Computed values

methylated amorphous SiO2 with 2.8 Si-CH3/nm² and 1.4 OH/nm² (model of SiOCH), reaction OH* + OctPO3H2 → C8H18O3P* + H2O (OctPO3H2 = octylphosphonic acid), 2.90 nm² slab cell, gas phase at 10 Pa / transition-state theory on ωB97M-V//r2SCAN+rVV10 (remark: not checked against measurements; one patch of a glass that a learned potential made; the slab may have a lower form) / activation energy from the local Arrhenius slope for gaseous product desorption at 250 °C: 0.38 eV / log10 of the first-order rate constant for desorption of the gaseous product in s⁻¹ at 250 °C: 11.5